Computed values

Formula	Space group	Case	Method	Remark	Result
Ga6AlP5As2	Cm	neutral P vacancy (site 5 of 5), 42-atom cell	PBEsol+D3(BJ)	-	total magnetic moment per cell 0.907 μB; maximum local spin moment 0.111 μB
layered perovskite Sr$_2$VO$_4$(001) surface	-	12.6 Å thick	SevenNet-l3i5 (machine-learned potential)	-	surface energy σ 0.52 J/m²
Ti$_5$MnIr$_6$	P2/m, monoclinic	Ta incorporated on the Ti sublattice (next to 8 Ir and 4 Ti), on 1 of 10 sublattice sites	r²SCAN	not the ground state	lattice parameter a 4.529 Å; b-axis length 5.874 Å; cell length c 6.797 Å; mean distance between the dopant and its 12 nearest neighbours 2.799 Å; volumetric strain based on volume per atom 0.701 %
FeCo4Ga3	P4/mmm	Os substituting for Fe, 1 in 4	MS-B86bl	doubtful	total magnetic moment per cell 23.84 μB
Ga4Mn2Y (101) surface	I4/mmm	12.1 Å slab	HSEsol	-	DOS within ~0.2 eV of E$_F$ 0.360 states/eV per atom; spin polarization near E$_F$ -34.99 %; maximum local spin moment 4.390 μB
Ag$_2$In(010) surface	Pnma, orthorhombic	4.2 Å thick	DFT-LDA	doubtful	DOS within ~0.2 eV of E$_F$ 0.266 states/eV per atom
TiBi$_2$	I4/mcm, tetragonal	-	MACE-MPA-0 (machine-learned potential)	-	atomic volume 24.5 Å3/atom
HfTiSi	P31m	neutral Si vacancy (next to 6 Hf and 3 Ti), 27-atom cell	r²SCAN	-	DOS within ~0.4 eV of E$_F$ 0.637 states/eV per atom